{"compound": "a stack of WSe2, MoSe2 and WSe2 (bottom to top) in AbA BcB CbC stacking", "system": "sites lettered from the bottom, anions in capitals, strained to a common lattice", "method": "HSE06 on r²SCAN+rVV10 geometries", "remark": "not checked against measurements", "contribution of layer 2 from the bottom to the conduction band minimum [%]": 100, "contribution of layer 3 from the bottom to the conduction band minimum [%]": 0.00}